hybrid DFT (HSE06) gives a Va_Bi^{×} center (site 1 of 4) in tetragonal Bi8 Ca4 Ni3 in No. 115 (supercell of 30 atoms) (remark: doubtful: the cells may differ in a second way, such as a distortion that only some of them made, so their differences needn't come from the stated change) a density of states within about 0.4 eV of the Fermi energy of 0.432 states/eV per atom.
TM predicts that trigonal Al1 As1 In3 Sb3 in No. 156 has a density of states within about 0.4 eV of the Fermi energy of 0.059 states/eV per atom.
SevenNet-0 (machine-learned potential) gives tetragonal Ca1 Ga1 O1 Y2 in No. 123 an isotropic shear modulus μ (Hill approximation) of 38.05 GPa, a VRH Young's modulus of 99.04 GPa, an elastic tensor component C11 of 161.9 GPa, an elastic tensor component C12 of 59.08 GPa, an elastic tensor component C13 of 38.28 GPa and an elastic tensor component C33 of 154.8 GPa.
DFT-PBEsol gives a neutral Au interstitial in BaAuIn3 in I4mm (25-atom cell) a density of states within about 0.4 eV of the Fermi energy of 0.389 states/eV per atom.
PBEsol+SOC predicts that tetragonal Ag1 Al2 Ti1 in No. 119 has a density of states within about 0.2 eV of the Fermi energy of 0.770 states/eV per atom, an average band velocity magnitude at EF of 3.746 10⁵ m/s, an isotropic shear modulus μ (Hill approximation) of 53.84 GPa, a VRH Young's modulus of 139.6 GPa, an elastic tensor component C11 of 170.4 GPa and an elastic tensor component C12 of 95.83 GPa.
DFT (r2SCAN) predicts that a Ca_Pd^{×} center (site 2 of 3) in tetragonal As3 Ca2 Cu1 Pd4 in No. 115 (supercell of 30 atoms) has a density of states within about 0.4 eV of the Fermi energy of 0.379 states/eV per atom.
DFT-PBEsol gives CsRb2LaF6 in C2/m (remark: doubtful) a harmonic average of the effective mass of holes over crystal directions of 2.792 m_e.
vdW-DF-cx gives Li substituting for Nb in NbRu2Al in Fm-3m (25% Li) a density of states within about 0.4 eV of the Fermi energy of 0.636 states/eV per atom.
PET-OMat-S+D3(BJ) (machine-learned potential) predicts that rhombohedral As1 Au3 H3 La3 P2 in No. 146 has a volume of 17 Å³ per atom.
optB88-vdW gives rhombohedral Ag2 La1 Zn1(11-20) in No. 166 (t_film = 11.4 Å) a density of states within about 0.2 eV of the Fermi energy of 0.802 states/eV per atom.
hybrid DFT (HSE06) gives orthorhombic Sn2 Ta1(100) in No. 70 (t_film = 7.0 Å) a density of states within about 0.2 eV of the Fermi energy of 0.447 states/eV per atom.
DFT (r2SCAN) predicts that Hg substituting for Al (next to 6 Al and 6 Co) in Co2Al5 in P63/mmc (1 in 20) has a lattice parameter a of 7.676 Å, a lattice parameter c of 7.565 Å, a mean dopant–neighbour distance over the 12 closest atoms of 2.651 Å and a relative change in mean atomic volume of 2.577 %.
r²SCAN+rVV10 gives cubic Ni2 Sc1 Zr1 in No. 225 a calculated bandgap of 0.0 eV.
HSE12s gives the (001) surface of Nb4CrN5 in I4/m (4.3 Å film) (remark: doubtful: this k-mesh is coarse for a metal) an electron work function of 2.8 eV.
HSE12s predicts that KLiMnCl6 in P312 has a largest local magnetic moment (spin contribution) of 3.554 μB.
DFT-PBEsol gives monoclinic C1 N2 Sc6(100) in No. 12 (t_film = 20.6 Å) a density of states within about 0.2 eV of the Fermi energy of 0.697 states/eV per atom.
r²SCAN+D3(BJ)-ATM gives orthorhombic N6 O1 P4(010) in No. 58 (t_film = 6.9 Å) an E_vac − E_CBM of 4.1 eV.
vdW-DF2 predicts that triclinic Hf1 Ni1 Zn11 in No. 2 has a density of states within about 0.4 eV of the Fermi energy of 0.325 states/eV per atom.
DFT (r2SCAN) gives Rb2Pt3Se4 in Fmmm a ΔEf of -0.8 eV per atom.
SG4 predicts that a Ta_W center in monoclinic Al5 W1 in No. 15 (substituted fraction x = 1/6) (remark: doubtful: it includes the strain energy of another functional's geometry) has a ΔE_sub of -0.4 eV.
sX-LDA gives rhombohedral Cd4 Na1 P3(11-20) in No. 166 (t_film = 4.3 Å) a valence band maximum below the vacuum level of 3.9 eV.
hybrid DFT (HSE06) predicts that tetragonal As2 Co1 La1 Rh1 in No. 129 has a ΔEf of -1.0 eV per atom.
DFT-PBEsol gives Co substituting for Zn in LiNbO3-type ZnGeO3 in R3c (1 in 8) a total magnetic moment per cell of 3.074 μB and a largest local magnetic moment (spin contribution) of 2.515 μB.
DFT-PBEsol gives hexagonal Co3 Ni2 Pd1(11-20) in No. 187 (t_film = 6.3 Å) an electron work function of 4.7 eV.
DFT (r2SCAN) predicts that a Va_Fe^{×} center (site 1 of 3) in orthorhombic Co6 Fe5 Ge1 in No. 71 (pure-element reservoirs, 24-atom supercell) has a formation enthalpy of 2.5 eV.
HISS predicts that trigonal Ag1 Al4 Cu1(11-20) in No. 156 (t_film = 8.5 Å) (remark: doubtful: it includes the strain energy of another functional's geometry) has a surface energy γ of 1.1 J/m².
hybrid DFT (HSE06) gives monoclinic Cd2 Se1 Te2 Zn1(010) in No. 8 (t_film = 4.4 Å) a calculated bandgap of 2.9 eV.
r²SCAN+rVV10 gives the (110) surface of Hf5CoZn4 in P4/mmm (6.8 Å film) (remark: doubtful: it includes the strain energy of another functional's geometry) a surface energy γ of 2.1 J/m².
r²SCAN+rVV10 gives an Au_Pd center in cubic In1 Pd4 Sr1 in No. 216 (substituted fraction x = 1/16) a ΔE_sub of -0.2 eV.
AM05 gives tetragonal In1 Ir2 Sc1 in No. 123 a density of states within about 0.4 eV of the Fermi energy of 0.229 states/eV per atom.
BEEF-vdW gives a Nb_Pd center in B2 MnPd in No. 221 (substituted fraction x = 1/16) a density of states within about 0.4 eV of the Fermi energy of 0.669 states/eV per atom, a DOS spin polarization near EF of -0.76 %, a total magnetic moment per cell of 2.15 μB and a largest local magnetic moment (spin contribution) of 3.957 μB.
DFT-PBEsol gives a Ni_Co center in hexagonal B2 Ce1 Co3 in No. 191 (substituted fraction x = 1/18) a density of states within about 0.4 eV of the Fermi energy of 0.789 states/eV per atom.